- (100)-oriented tetragonal CaCo2As2 surface (space group P4/nmm), 6.1 Å thick film: MACE-MPA-0 (machine-learned potential) surface formation energy 0.92 J/m^2